Formula & System & Functional & Remark & Bader charge of Ni (ground state) [e] & Bader charge of Ni (with the core hole, counting its charge) [e] \\
\hline
clean NiSi(010) slab (Miller indices referred to the Pnma cell with b shortest) & surface Ni atom (bonded to 4 Si, and to C and Al of the adsorbate; 0.4 Å above the adsorbate-free surface's top heavy atom) beside intact adsorbed AlEt3, surface coverage 0.89 nm⁻² & r2SCAN on r2SCAN+rVV10 geometries & the thin slab distorts; the surface is metastable, as it has a lower form; at best metastable, as a reacted form is lower & -0.47 & -0.09 \\
clean (110) surface of NiAl & surface Ni atom (bonded to 6 Al and 4 Ni, and to C of the adsorbate; 0.1 Å below the adsorbate-free surface's top heavy atom) beside intact adsorbed COS, surface coverage 1.08 nm⁻² & r2SCAN on r2SCAN+rVV10 geometries & at best metastable, as a reacted form is lower & -1.25 & -0.57 \\